crystal & symmetry & functional & result \\
\hline
VGaLiO$_4$ & C2/m & r²SCAN+U & electric field gradient V$_{zz}$ at Li -0.024 ×10²¹ V/m²; EFG asymmetry (Li) 0.42; unsigned quadrupole coupling constant (QCC) of Li 0.023 MHz; highest Li NQR frequency 0.012 MHz; electric field gradient V$_{zz}$ at Ga -4.99 ×10²¹ V/m²; EFG asymmetry (Ga) 0.41 \\
VLiK$_2$O$_4$ & C2/m & GW (G0W0@r²SCAN) & calculated E$_g$ 7.0 eV \\